First-principles data

[r²SCAN] YPd (1 1 1) (Cmcm): specific surface energy = 1.12 J m-2
[PBEsol] Sc5S7 (2 0 -3) (C2/m): specific surface energy = 0.68 J m-2